monoclinic HfO2 (P21/c), F on O's site next to In on Hf's site, charge +1, spin 1/2, on the O site with 3 Hf at a mean 2.08 Å, about C1 symmetry, nucleus: O with 3 Hf at 2.04 to 2.19 Å, 2.77 Å from the atom with the most spin by PBEsol on HSE06 geometries (remark: the sign means little, as η is near 1) -> quadrupole coupling eQVzz/h of ¹⁷O -1.38 MHz
monoclinic ZrO2, Mg substitutional on Zr adjacent to a N substitutional on O, charge +2, spin 1/2, on the O site with 3 Zr at a mean 2.09 Å, about C1 symmetry, nucleus: O with 1 N at 1.36 Å and 2 Zr at 2.17 to 2.28 Å, 1.36 Å from the atom with the most spin by r2SCAN on HSE06 geometries -> quadrupole coupling eQVzz/h of ¹⁷O -11.5 MHz, net spin on the atom (in its Voronoi cell) 0.130 electrons